## Mo(110) slab with a p(2×1) array of O adatoms in threefold-coordinated hollows (½ monolayer), surface Mo atom (bonded to 2 O and 10 Mo, and to N of the adsorbate; 1.1 Å below the adsorbate-free surface's top heavy atom) beside intact adsorbed Zr(NMe2)4, areal coverage of 0.89 per square nanometer
r²SCAN ΔSCF on r²SCAN+rVV10 geometries results
remark: its lab check passed, but had no case like this; partly dissociated, with a bond stretched by over 18%
binding energy E_b of the molybdenum 3d5/2 level with respect to the Fermi energy after calibration to one experimental line: 228.37 eV
E_B(Mo 3d5/2) − E_B(substrate Mo 3d5/2): 0.48 eV
Mo 3d5/2 CLS in the initial-state approximation, relative to the substrate peak: 0.52 eV
final-state contribution to the Mo 3d5/2 core-level shift relative to the substrate peak: -0.04 eV

## HfO₂ (Pca2₁) doped with Si at 6.25% of the cation sublattice, uniform cation-plane-crossing switching path through Pbcm (oxygen crosses), (001) film, ε_biax = -3%, one quasirandom Hf₃₀Si₂O₆₄ cell
LDA results
remark: the same calculation in r2SCAN+rVV10 missed its lab check; real films switch at far lower fields
homogeneous-switching coercive field from the path's steepest slope, forward: 24.1 MV/cm
intrinsic coercive field from the maximum slope of the switching path, backward: 23.8 MV/cm

## rock-salt tantalum(IV) carbide, diffusion of C-site O via C vacancies, path: the lowest for long-range travel
RPBE results
remark: not checked against measurements
activation energy for migration: 2.96 eV
ΔV_m (> 0 if the migration barrier rises under compression): 6.0 Å³
lowest slope of migration energy vs. tensile biaxial strain in the (001) plane among hop orientations: -241 meV/%
strain derivative of the migration barrier for biaxial strain in the (001) plane (tensile positive), maximum over orientations: -125 meV/%
min. dE_m/dε over orientations (uniaxial stress ∥ [100], tensile ε > 0): -138 meV/%
(∂E_m/∂ε)_max over orientations, uniaxial stress along [100], tension positive: -39 meV/%

## a-InGaZnO (In:Ga:Zn = 4:2:3), Ga atom (bonded to 4 O; 3.26 Å from the defect) at an O vacancy holding two H (charge +2; as one H on metal and a hydroxyl; the missing O was bonded to 1 In, 1 Ga and 2 Zn; nearest metals Ga at 1.8 Å, Zn at 2.1 Å, In at 2.5 Å, Zn at 2.9 Å and Zn at 3.5 Å)
r2SCAN results
remark: such values missed their lab check; a learned potential made the glass
C_Q(⁷¹Ga): 12.9 MHz
asymmetry parameter η of the electric field gradient tensor: 0.34

## Cl-terminated Si(110), reaction AsH3(g) + Cl* → AsH2* + HCl(g) (exchange with a surface group; the two bonds swap partners) at a surface Si atom, periodic cell with a 1.25 nm² cross section
rev-vdW-DF2//r²SCAN+rVV10 results
remark: not checked against measurements; includes the strain of a crowded layer
activation energy from the adsorbed state: 3.10 eV
E_TS relative to the separated reactants: 2.91 eV

## HfO₂:Zr in the polar orthorhombic phase at 75% cation substitution, the dopants filling adjacent (100) cation planes in turn, no applied stress, Zr₂₄Hf₈O₆₄ model cell, single-domain crystal, axis convention: 1 the longest axis, 3 parallel to P on the fluorite-referenced branch
HSE06 results
remark: not checked against measurements
C44: 93 GPa
C55: 86 GPa
C66: 126 GPa

## Si adatom on the Si-terminated (010) surface of C49 TiSi₂, ideal bulk truncation, energetically most favorable termination
r²SCAN + transition-state theory with r²SCAN vibrations results
remark: this method missed its lab check on pure metals' adatoms; this ideal face wouldn't be stable in equilibrium
log10 of the defect diffusivity perpendicular to [100] in cm²/s at 300 °C: -10.1

## amorphous InGaZnO4 of low density (4.75 g/cm³), Ga atom (bonded to 4 O at 1.82 to 1.94 Å), defect-free, quenched sample 8
r²SCAN with semicore states results
remark: such values missed their lab check; a learned potential made the glass
C_Q(⁷¹Ga): -26.4 MHz

## F⁻-induced Si–Sn bond scission in the SiGeSn model cluster SiH₂(OH)-SnH₃ in water, 3 additional explicit water molecules, 1 M etchant, direct pathway without adduct formation
ωB97M-V/SMD//B3LYP-D4 results
remark: this method missed its lab check
electronic energy change on forming the reactant complex from the isolated reactants: -48.3 kJ mol⁻¹
electronic energy of the first transition state relative to the separated reactants (Si-F forms and Si-Sn breaks): -22.0 kJ/mol
electronic energy change from the separated reactants to the intermediate in which the bond is broken and the central atom bears a new group: -85.1 kJ mol⁻¹
E_el(TS2, H transfer) − E_el(separated reactants): -30.6 kJ mol⁻¹
electronic energy ΔE of the product complex referenced to the free reactants: -106.2 kJ mol⁻¹

## gaseous HfOF, name: fluorooxohafnium
binary-encounter-Bethe (BEB) theory on Hartree-Fock orbitals with an ωB97M-V threshold results
remark: not checked against measurements; Hartree-Fock's electronic state may differ from DFT's
total ionization cross section at an incident electron energy of 50 eV: 6.10 Å²
total ionization cross section at an incident electron energy of 70 eV: 6.59 Å²
total ionization cross section at an incident electron energy of 100 eV: 6.61 Å²
total ionization cross section at an incident electron energy of 200 eV: 5.58 Å²
total ionization cross section at an incident electron energy of 500 eV: 3.48 Å²
total ionization cross section at an incident electron energy of 1000 eV: 2.16 Å²

## β-Ga2O3 in C2/m, vacancy on Ga's site, octahedral Ga site, charge -3, no free-carrier scattering, 1e20 defects/cm³, averaged over directions
PBEsol (partly with r²SCAN force constants) + T-matrix and Boltzmann transport results
remark: the same calculation in r2SCAN missed its lab check on dopants that give free carriers; the defect's scattering is probably a little low; a lower structure may have been missed; this charge state may not be the stable one
phonon heat conductivity at a temperature of 200 K: 18.2 W/m-K
phonon heat conductivity at a temperature of 400 K: 9.73 W/m-K
phonon heat conductivity at a temperature of 600 K: 6.78 W/m-K

## native oxide of molybdenum, modeled as amorphous MoO₃ with 4.1 OH per nm², reaction Hf(NMe2)4 → Hf(NMe2)3* + NMe2* (Hf(NMe2)4 = tetrakis(dimethylamido)hafnium) at a full inhibitor layer of ethanol (bound by EtOH + OH* → C2H5O* + H2O; 3.4 per nm²), less one molecule per cell,, lateral cell area: 1.46 nm²
optB88-vdW//r²SCAN+rVV10 results
remark: not checked against measurements; from a constrained structure, not a true saddle; one patch of a glass that a learned potential made
TS energy relative to separated reactants: -1.89 eV
increase in TS energy caused by the inhibitor, relative to the uninhibited surface, each at its best site: -0.52 eV

## Ni adatom on free-standing monolayer 2H-WSe₂
HSE06 results
remark: such sites, shapes and spins missed their lab check
Δz of Ni above the outermost atomic plane (q = 0): 0.97 Å
Bader charge of Ni for the defect in charge state 0: 0.13 e

## two-atom system of uncharged Li and S in free space, lowest-lying state found, measured from the free-atom dissociation limit
scalar-relativistic CCSD(T) results
remark: not checked against measurements
interatomic potential at 1.3 Å: 4.036 eV
interatomic potential at 1.4 Å: 1.745 eV
interatomic potential at 1.5 Å: 0.149 eV
interatomic potential at 1.6 Å: -0.929 eV

## InP:O (F-43m, N_O = 6.1×10²⁰ cm⁻³, 3.12% of P sites), neutral dopants in a periodic supercell, lattice constants fixed at the undoped r2SCAN+rVV10 values, without SOC
LAK on r²SCAN geometries results
remark: not checked against measurements; its carriers are neither clearly free nor bound
computed centre of gravity of the impurity band in the band gap above the top of the valence band: 1.32 eV
computed bottom of the impurity band in the band gap, measured from the valence band maximum: 0.79 eV
computed energy above the VBM of the top of the impurity band in the bandgap: 1.42 eV
proportion of in-gap impurity band states occupied by electrons: 52 %
dopant (O) contribution to the in-gap defect band: 6 %
proportion of the impurity-induced gap states on the oxygen atom's nearest neighbours: 40 %

## near-interface V_O, SiO₂ on Si-strained Si₀.₇₅Ge₀.₂₅(001), layer: amorphous SiO₂, distance from interface 2: 0.7 Å, bonded atoms: 2 Si
HSE06 results
remark: one site in one model; one charge is only metastable; this method missed its lab check; includes rebonding
mass-weighted structural difference between the equilibrium geometries in charge states +2 and 0: 12.2 amu^½ Å

## titanium trialuminide in I4/mmm, vacancy-assisted Si migration, on the Al sublattice, in a pair with one Al vacancy
r2SCAN results
remark: not checked against measurements
solute–vacancy binding energy (positive = attractive): 0.10 eV

## Cu ad-cluster of 3 atoms on W(110), most stable structure located, not reacted with the substrate
r²SCAN+rVV10 results
remark: this method missed its lab check
E_b = [n E_adatom/slab − E_cluster/slab − (n − 1) E_slab]/n: 0.16 eV
adatom detachment energy (one atom, final state an isolated adatom): 0.26 eV
energy per atom relative to the bulk metal: 0.05 eV
average energy per atom needed to remove all atoms of the cluster from the surface to vacuum as free atoms: 4.09 eV

## reaction Ru(dmpd)2* + H* → Ru(dmpd)* + Hdmpd* on Ru(0001) precovered with 5.0 H per nm², 1.59 nm² cell, Hdmpd: 2,4-dimethyl-1,3-pentadiene, dmpd: 2,4-dimethylpentadienyl
RPBE//rev-vdW-DF2 results
remark: the search may have missed a lower arrangement of the layer; the barrier may be too low, as DFT didn't follow the whole path; DFT didn't follow the whole path
activation barrier with respect to the separately adsorbed reactants: 1.54 eV

## a free-standing (101) film of 5 cation layers cut from non-polar orthorhombic (Pbcn) Hf0.5Zr0.5O2, indexed on a 4.9 × 5.7 × 5.2 Å cell, Hf and Zr in alternate planes, bare
r²SCAN+rVV10 results
remark: not checked against measurements; it may have no barrier to the lower form; only metastable
interlayer spacing between cation layers 1 and 2 (numbered from the surface with the higher vacuum level): 1.266 Å
interlayer spacing between cation layers 2 and 3 (numbered from the surface with the higher vacuum level): 2.031 Å
interlayer spacing between cation layers 3 and 4 (numbered from the surface with the higher vacuum level): 1.851 Å
interlayer spacing between cation layers 4 and 5 (numbered from the surface with the higher vacuum level): 1.554 Å

## elementary step (CH₃)₃CNH₂* + * → CH₃C(CH₂)(CH₃)NH₂* + H* on Rh(111)
harmonic transition-state theory on r²SCAN+rVV10//rev-vdW-DF2 results
remark: the same calculation in rev-vdW-DF2 missed its lab check on barriers; the slab's lower magnetic state isn't used
log10(k_1/s⁻¹), forward step, T = 200 °C: 7.3
log10(k_1/s⁻¹), forward step, T = 300 °C: 8.2
log10(k_1/s⁻¹), forward step, T = 400 °C: 8.9
300 °C reverse rate constant per site at unit coverages, log10(k/s⁻¹): 6.9
log10 γ at 300 °C, γ = reaction probability per gas-surface collision: 0.0

## α-Al2O3 in R-3c, interstitial C, charge +3, spin 1/2, about C1 symmetry, nucleus: Al with 6 O at 1.75 to 2.17 Å, 2.43 Å from the atom with the most spin
r²SCAN on HSE06 geometries results
remark: a lower, rearranged state exists
²⁷Al quadrupolar coupling constant: 4.08 MHz
spin-up minus spin-down electron count in the atom's Voronoi cell: 0.006 electrons

## I-covered (4.3 atoms/nm²), Al/Ni-terminated NiAl(110) surface with one H adatom added, simulation cell of 0.94 nm² in the surface plane
RPBE//rev-vdW-DF2 results
remark: the same calculation in rev-vdW-DF2 missed its lab check on clean surfaces
formation energy relative to H₂(g): 0.00 eV
adsorption energy difference from the bare surface (positive if weaker): 0.18 eV

## SiO₂(101) surface (α-cristobalite) bearing 4.9 OH/nm² as single silanols, reaction O-WF5* + H2O2 → O-WF4(OOH)* + HF (co-reactant's ligand exchange; following O-H* + WF6 → O-WF5* + HF; the grafted W is bonded to one O of the surface), 1.63 nm² slab cell
transition-state theory on ωB97M-V//r²SCAN+rVV10 results
remark: r2SCAN+rVV10 missed its lab check on barriers; a lower path may exist; the products lie above the transition state
log10 of the reaction rate per free site in s⁻¹ from the gas at 1 Torr and 100 °C: -4.9
log10 of the reaction rate per free site in s⁻¹ from the gas at 1 Torr and 200 °C: -4.0
log10 of the reaction rate per free site in s⁻¹ from the gas at 1 Torr and 300 °C: -3.5
log10 of the reaction rate per free site in s⁻¹ from the gas at 1 Torr and 400 °C: -3.0
lg(k/s⁻¹), adsorbed state → TS, at 100 °C: -1.7
lg(k/s⁻¹), adsorbed state → TS, at 200 °C: 0.9

## a-InGaZnO (In:Ga:Zn = 2:1:1), H atom (neighbours Zn at 1.90 Å (which has 4 O), In at 2.02 Å (5 O), In at 2.19 Å (4 O); nearest O at 2.73 and 2.82 Å) at an O vacancy holding two H (charge 0; as two H on metals; the missing O was bonded to 2 In and 2 Zn; nearest metals Zn at 2.0 Å, In at 2.1 Å, In at 2.2 Å, Zn at 2.5 Å and Zn at 3.4 Å)
HSE06 on r²SCAN geometries results
remark: such values missed their lab check, which had only other elements; a learned potential made the glass
nuclear quadrupole coupling constant C_Q of ²H: -0.027 MHz
asymmetry parameter η of the electric field gradient tensor: 0.14

## gas-phase silylation ScCp3 + SiH4 → Sc(SiH3)Cp2 + CpH
PW6B95-D3(BJ)//ωB97X-D3(BJ) results
remark: not checked against measurements; the saddle lies below the separated products
activation enthalpy ΔH‡ at 298 K for the singlet pathway from isolated reactants: 98.9 kJ mol⁻¹

## an O vacancy near the interface of amorphous HfO2 on amorphous Al2O3, 1.9 Å into the amorphous Al2O3 from interface 1, total charge +1, reaction: H in the O vacancy → the vacancy + H on a nearby anion
r2SCAN results
remark: one path at one site in one model; only H's modes are counted; not checked against measurements
ΔZPE of the forward barrier for H: -0.076 eV
ZPE correction to the forward barrier (D): -0.054 eV
zero-point vibrational energy correction to the reverse activation barrier, ordinary hydrogen (¹H): -0.157 eV
ZPE(transition state) − ZPE(final state) for deuterium: -0.111 eV
zero-point energy correction to the reaction energy, with hydrogen: 0.080 eV
ΔZPE of reaction for D: 0.057 eV

## EtNH2 adsorbed on Ir(111), with a quarter layer of O in fcc hollows (2×2), adsorbed without dissociation, 0.98/nm²
rev-vdW-DF2 results
remark: not checked against measurements
adsorbate binding energy E_b (more negative = stronger binding): -1.77 eV

## germanium, N-vacancy complex, overall spin moment 0 μB when the defect charge is -1, 1 μB when it is -2
HISS results
remark: the spin is unsure; such values missed their lab check
E_rel (q = -1, from the q = -2 geometry): 0.11 eV
electron–phonon coupling strength (Huang–Rhys factor) in charge state -1, from the geometry of charge state -2: 11
effective vibrational quantum ħΩ at charge -1 along the generalized coordinate Q between charge states -1 and -2: 10 meV
E_rel (q = -2, from the q = -1 geometry): 0.13 eV
electron–phonon coupling strength (Huang–Rhys factor) in charge state -2, from the geometry of charge state -1: 12
effective vibrational quantum ħΩ at charge -2 along the generalized coordinate Q between charge states -1 and -2: 11 meV

## the reaction Mo(NH3)(CO)* → Mo(CO)* + NH3* on Mo/N-terminated β-Mo2N(001)
harmonic transition-state theory on r²SCAN+rVV10//rev-vdW-DF2 results
remark: the same calculation in rev-vdW-DF2 missed its lab check on barriers; the program warned about an electronic state
300 °C reverse rate constant per site at unit coverages, log10(k/s⁻¹): 4.7

## a-Al₂O₃ on a-In₃GaZn₂O₈, Al atom (bonded to 6 O at 1.82 to 2.16 Å; 4.1 Å into the amorphous Al2O3 from the interface) in a stack
PBEsol ΔSCF on HSE06 geometries results
remark: atoms' shifts narrowly missed their lab check; one small model of the interface; the frozen core made Al's shifts 12% off in test molecules
ΔE_B(Al 2p) referenced to the average line position inside the a-Al₂O₃ layer: -0.02 eV
Al 2p XPS shift (initial-state part, referenced to the average peak position inside the amorphous Al₂O₃ film): 0.01 eV
Al 2p binding-energy shift due to final-state effects (reference: average line inside the amorphous Al₂O₃ film): -0.03 eV

## electron-impact ion-pair formation from gas-phase ZrHCl giving ZrCl⁺ and H⁻
CCSD(T)//ωB97X-D3(BJ) results
remark: not checked against measurements
thermodynamic threshold (T = 0 K): 8.93 eV